Calculated properties

formula & symmetry & system & functional & remark & result \\
\hline
Ti$_{2}$VMo$_{5}$N$_{4}$ & Pmm2 & neutral titanium on the molybdenum site ($\mathrm{Ti_{Mo}}$) (site 1 of 5), 24-atom supercell & DFT-LDA & - & N(E) within ~0.4 eV of E$_{F}$ 0.559 states/eV per atom \\
TiPt4Se8Te2 & P3m1 & neutral Pt vacancy (site 1 of 4), 45-atom cell & DFT (PBEsol) & - & N(E) within ~0.4 eV of E$_{F}$ 0.452 states/eV per atom; net μ$_{spin}$ per cell 0.000 Bohr magnetons; largest local magnetic moment (spin contribution) 0.000 Bohr magnetons \\
CaAuAl & Pnma & neutral Al-on-Ca antisite, 24-atom cell & optB88-vdW & - & N(E) within ~0.4 eV of E$_{F}$ 0.440 states/eV per atom \\
Ca$_{5}$Cu$_{2}$In & Fmmm & neutral indium on the calcium site (InCa) (14-fold site), 32-atom supercell & HSE06 hybrid DFT & - & N(E) within ~0.4 eV of E$_{F}$ 0.531 states/eV per atom \\
A15 V3Ge & Pm-3n & Cr substituting for Ge, 1 in 8 & r2SCAN meta-GGA & - & N(E) within ~0.4 eV of E$_{F}$ 1.099 states/eV per atom \\
ordered Ta$_{0.5}$Nb$_{0.5}$Mo & P4/mmm & - & r2SCAN+SOC & - & N(E) within ~0.4 eV of E$_{F}$ 0.700 states/eV per atom \\
Hf$_{6}$Al$_{2}$N & Fm-3m & - & r2SCAN meta-GGA & - & N(E) within ~0.4 eV of E$_{F}$ 0.748 states/eV per atom \\
FeRhNi6 & P4/mmm & Mn substituting for Fe, 1 in 4 & vdW-DF2 & - & N(E) within ~0.4 eV of E$_{F}$ 1.379 states/eV per atom; spin polarization near E$_{F}$ -35.45 %; net μ$_{spin}$ per cell 28.43 Bohr magnetons; largest local magnetic moment (spin contribution) 3.161 Bohr magnetons \\
SrRh2As2 & I4/mmm & Pb substituting for As, 1 in 10 & r2SCAN+rVV10 & - & N(E) within ~0.4 eV of E$_{F}$ 0.603 states/eV per atom \\
BaLaPd$_{2}$Sb$_{2}$ & P-3m1 & bismuth dopant on an antimony site (BiSb), substitution level 1/8 & HSE12s & doubtful & N(E) within ~0.4 eV of E$_{F}$ 0.297 states/eV per atom \\
Be$_{4}$B & P4/nmm & zinc dopant on a beryllium site (ZnBe) (11-fold site), x_Zn = 6.25% & DFT (PBEsol) & - & N(E) within ~0.4 eV of E$_{F}$ 0.099 states/eV per atom \\
Ti$_{2}$Mo$_{2}$S$_{5}$Se$_{3}$ & P3m1 & - & r2SCAN+D3(BJ) & - & N(E) within ~0.4 eV of E$_{F}$ 0.251 states/eV per atom \\
Hf$_{4}$CrN$_{3}$ & P6$_{3}$/mmc & - & AM05 & - & N(E) within ~0.4 eV of E$_{F}$ 0.494 states/eV per atom; spin polarization near E$_{F}$ 5.76 %; largest local magnetic moment (spin contribution) 2.371 Bohr magnetons \\
L12 PdCu$_{3}$ & - & antimony dopant on a palladium site (SbPd), substitution level 1/8 & AM05 & - & N(E) within ~0.4 eV of E$_{F}$ 0.308 states/eV per atom \\
A15 Nb$_{3}$Pt & Pm-3n & yttrium dopant on a platinum site (YPt), substitution level 1/8 & HSE06 hybrid DFT & - & N(E) within ~0.4 eV of E$_{F}$ 0.760 states/eV per atom \\
Sr$_{2}$IrPt$_{3}$Ge$_{4}$ & P-4m2 & neutral strontium self-interstitial ($\mathrm{Sr_{i}}$), 30-atom supercell & DFT (PBEsol) & - & N(E) within ~0.4 eV of E$_{F}$ 0.410 states/eV per atom \\